First-principles data

As2 Ga3 P1 (C222₁, orthorhombic), (110) surface, 10.6 Å thin film by HISS+SOC → conduction band minimum below the vacuum level 3.76 eV
thortveitite-type Ca₂As₂O₇, Se replacing O (site 1 of 3), 1-in-21 replacement by DFT-PBEsol (remark: doubtful: the cell's symmetry or starting geometry may have kept it from a lower structure) → substitutional energy 3.65 eV
Hf3 Se8 Ta1 (P2/m, monoclinic) by r²SCAN+D3(BJ) → average DOS within approximately ±0.4 eV of the Fermi level 0.273 states/eV per atom
Mg5 Zn4 (I4/mmm, tetragonal), (100) surface, 17.5 Å thin film by r²SCAN+D3(BJ)-ATM → calculated band gap 0.00 eV